DFT results

Q: What does HISS give for one F atom replacing one O atom in a-InGaZnO$_{4}$ (site-averaged value) (remark: a learned potential made the glass; not checked against measurements; some of the neutral vacancies are shallow in r2SCAN, and may ionise in a larger cell)?
A: The Fermi level, counted upwards from the conduction band minimum, at which the ion takes two electrons and parts into a neutral O vacancy and a distant ion (charge +1) is 0.27 eV.